The (110) surface of ThSi2 (I41/amd) (5.8 Å film) was studied in DFT (r2SCAN), where its avg. NN distance rNN equals 2.603 Å, its z_max − z_min of the slab's atomic positions equals 4.359 Å and its minimum nearest-neighbour distance equals 2.337 Å.